With DFT-r2SCAN, we obtain for orthorhombic Pd2GeSi [Pmc21] a DOS within ~0.4 eV of EF of 0.261 states/eV per atom. Calculations on Cu2In5Sn [P4mm] with DFT-PBEsol yield a DOS within ~0.4 eV of EF of 0.369 states/eV per atom. With LAK, we obtain for Ni2SnBi [P-3m1] (2 + 2 superlattice) a DOS within ~0.4 eV of EF of 0.509 states/eV per atom. With DFT-PBEsol, we obtain for monoclinic CoPdPtNi2 [Pc] (2 + 2 superlattice) a DOS within ~0.4 eV of EF of 1.308 states/eV per atom, a spin polarization near the Fermi level of -57.10 % and a largest single-site spin moment (m_max) of 1.829 μ_B.